Within r2SCAN, a neutral Ca vacancy in CaMg2Rh in Pnma (32-atom cell, from the pure elements) is found to have an energy of formation of 2.16 eV.

A neutral N vacancy defect in hexagonal SrCaNI in P6<sub>3</sub>mc (32-atom cell, from the pure elements) was studied in HSE06 (remark: doubtful: it includes the strain energy of another functional's geometry), where its energy of formation equals 3.30 eV.

A neutral Sc vacancy defect in MgZn2-type ScTc<sub>2</sub> (36-atom cell, Sc-rich) was studied in vdW-DF3-opt1 (remark: doubtful: it includes the strain energy of another functional's geometry), where its energy of formation equals 4.46 eV.

A neutral H interstitial in VMoPt14 in P4/mmm (32-atom cell, from the pure elements) was studied in HSE06 (remark: doubtful: it includes the strain energy of another functional's geometry), where its energy of formation equals 0.30 eV.

A neutral native P interstitial in orthorhombic Al<sub>8</sub>P<sub>5</sub>Sb<sub>3</sub> in Amm2 (32-atom cell, from the pure elements) was studied in PBEsol (remark: doubtful), where its energy of formation equals 2.23 eV.

A neutral Sn vacancy defect (site 2 of 3) in monoclinic Sn<sub>3</sub>GeO<sub>5</sub> in P2<sub>1</sub> (36-atom cell, from the pure elements) was studied in AM05 (remark: doubtful: it includes the strain energy of another functional's geometry), where its energy of formation equals 2.13 eV.

Within PET-OMAD-S (machine-learned potential), a neutral H interstitial in HfZrAs2S2 in C2 (30-atom cell, from the pure elements) is found to have an energy of formation of 0.41 eV.

Within r2SCAN, a neutral Cu-on-Mn antisite in stannite-type CuMn2InSe4 in I-42m (32-atom cell, from the pure elements) is found to have an energy of formation of 1.59 eV.